Simulation summary

crystal; case; functional; remark; result
amorphous mixed oxide of indium, gallium and zinc in the atomic proportions 3:1:2; "In atom (bonded to 5 O and 1 H; to 6 O without the defect; 1.81 Å from the defect) at an O vacancy holding one H (charge -1; as H on metal; the missing O was bonded to 2 In, 1 Ga and 1 Zn; nearest metals Ga at 1.9 Å, Zn at 1.9 Å, In at 2.1 Å, In at 2.3 Å and In at 3.7 Å)"; HSE06 on r²SCAN geometries; "such values missed their lab check, which had only other elements; a learned potential made the glass; metals trap two of the electrons, and in HSE06 such forms are almost never as stable as charge +1"; quadrupole coupling C_Q of ¹¹⁵In -207 MHz
non-crystalline InGaZnO4 formed by cooling at 270 kelvin per picosecond; "In atom (bonded to 5 O; to 6 O without the defect; 2.39 Å from the defect) at an O vacancy (charge 0; the missing O was bonded to 3 In and 1 Ga; nearest metals In at 1.5 Å, In at 2.1 Å, In at 2.4 Å, Ga at 2.8 Å and In at 3.7 Å)"; LAK on r²SCAN geometries; "such values missed their lab check, which had only other elements; a learned potential made the glass"; quadrupole coupling C_Q of ¹¹⁵In -203 MHz
amorphous In-Ga-Zn oxide (In:Ga:Zn = 5:1:6); "In atom (with a share of the trapped electrons; neighbours O at 2.10, 2.16 and 2.23 Å; nearest metal Zn at 2.56 Å; 3.57 Å from the defect) at interstitial H (charge -1; as a hydroxyl; nearest metals In at 2.2 Å, Zn at 2.4 Å, Zn at 2.5 Å, In at 2.5 Å and In at 2.9 Å)"; HSE06 on r²SCAN geometries; "such values missed their lab check, which had only other elements; a learned potential made the glass; metals trap two of the electrons, and in HSE06 such forms are almost never as stable as charge +1; includes a lasting rearrangement of the glass"; "quadrupole coupling C_Q of ¹¹⁵In -424 MHz; field-gradient asymmetry η 0.49"
amorphous mixed oxide of indium, gallium and zinc in the atomic proportions 2:1:1; "In atom (bonded to 5 O; 3.68 Å from the defect) at interstitial H (charge -1; as H on metal; nearest metals Ga at 1.9 Å, In at 2.0 Å, Zn at 2.5 Å, In at 3.0 Å and In at 3.1 Å)"; LAK on r²SCAN geometries; "such values missed their lab check, which had only other elements; a learned potential made the glass; usually not the lowest form at this charge"; quadrupole coupling C_Q of ¹¹⁵In -110 MHz